DFT results

* FeZn$_2$ (Cmcm, no. 63): PBEsol+DMFT calculated energy gap 0.00 eV